Simulation summary

Q: What does DFT-PBEsol give for the (110) Nb1 Ru2 Ti1 surface in #225 (d_slab = 4.4 Å)?
A: The workfunction is 4.39 eV.

Q: What does DFT (LDA) give for a free-standing 2D crystal of bulk Janus 3R-MoSSe (thickness of 4 layers) (remark: doubtful)?
A: The workfunction is 3.68 eV.

Task: estimate the DFT-PBE result for the (11-20) Al3 Ni1 Pt1 surface in #156 (d_slab = 4.2 Å).
Answer: workfunction 4.63 eV

Q: What does DFT (LDA) give for the (010) Mo1 Ta1 W1 surface in #42 (d_slab = 6.9 Å)?
A: The workfunction is 4.64 eV.